Simulation summary

DFT (PBEsol) predicts that GeSc₂Te₄ [I-4m2] (+1.6% biaxial strain in the (001) plane) has a strain normal to the (001) plane of -0.309 %. SevenNet-0 (machine-learned potential) gives GaAl₅P₆ [Cm] (-0.8% uniaxial strain along [010]) an energy relative to the unstrained cell of 0.377 meV/atom and a uniaxial stress, positive in tension of -0.700 GPa. DFT (PBE) predicts that ordered Sn₀.₂Si₀.₈C [I-4m2] has a bulk modulus of 192 GPa. SevenNet-l3i5+D3(BJ) (machine-learned potential) gives CsRbI2 [P4/mmm] a lowest optical phonon at the zone centre (negative if imaginary) of 35.50 cm⁻¹. MACE-MPA-0 (machine-learned potential) predicts that CrFeP2 [P-3m1] (remark: without LO-TO splitting) has a highest zone-center phonon frequency of 339 cm-1. r²SCAN+rVV10 predicts that an ultrathin sheet of GeBiSbS₄ has a theoretical smallest direct gap of 1.101 eV. DFT (PBEsol) predicts that Au₂In₃Sb [R3m] has a density of states within about 0.2 eV of the Fermi level of 0.370 states/eV per atom. DFT (PBEsol) predicts that InGa₃Sb₃As [P3m1] has a density of 5.557 g/cm³, a mean distance to the nearest neighbour of 2.607 Å, a lattice constant a of 4.301 Å, a lattice constant c of 14.25 Å and a mean distance from the Sb site to its 4 nearest neighbours of 2.682 Å.